According to HSE06+D3(BJ), Cl substituting for S in In4Se3S (P63mc) (1 in 6) has a computed widest gap near the Fermi level of 0.947 eV. At the PBEsol level, a vanadium-on-Mn substitution in EuCu3Mn4O12 (Im-3) (1 of 8 replaced) (remark: not the ground state) shows a density of states within about 0.4 eV of the Fermi level of 0.586 states/eV per atom, a spin polarisation near the Fermi level of 60.93 %, a net spin moment of the cell of 28.74 μB and a largest spin moment on one atom of 6.265 μB. According to LDA, the (10-11) surface plane of InAu3Sn3 (R-3) (13.1 Å thick film) has a computed band gap of 0.00 eV. At the TASK level, the (110) surface plane of silver metaborate (AgBO2) (I-42d) (14.8 Å thick film) shows an electron affinity of 3.14 eV. According to HISS, Zn substituting for Pt (site 1 of 5) in Pt7Ag5 (Pmm2) (1 in 21) has a density of states within about 0.4 eV of the Fermi level of 0.400 states/eV per atom. At the HSE06 level, the (110) surface plane of Ta4WCr (P4/mmm) (6.7 Å thick film) shows a density of states within about 0.2 eV of the Fermi level of 0.787 states/eV per atom. At the r2SCAN level, a (11-20) surface slab of Ta2Nb2C3 (approximately 8 Å thick, indexed in the ordered unit cell, with V on the outermost Ta sites) shows a computed band gap of 0.00 eV. According to PBEsol, a neutral N interstitial in Hf2Pd2Cu2InGa (P-4m2) (32-atom cell, from the pure elements) has a formation energy of -0.27 eV. At the r2SCAN-L level, Al substituting for In in La2Pt2In (P4/mbm) (1 in 6) shows a density of states within about 0.4 eV of the Fermi level of 0.647 states/eV per atom. At the PBEsol level, Nb substituting for Mo in CeMo6S8 (R-3) (1 in 12) shows a substitution energy of -0.14 eV. According to r2SCAN, a Sc-on-Zr substitution (Sc_Zr) in C15 ZrMo2 (Fd-3m) (1 of 8 replaced) has a density of states within about 0.4 eV of the Fermi level of 0.619 states/eV per atom. According to OFR2, trititanium aluminide (Ti3Al) (I4/mmm) has a density of states within about 0.4 eV of the Fermi level of 1.065 states/eV per atom.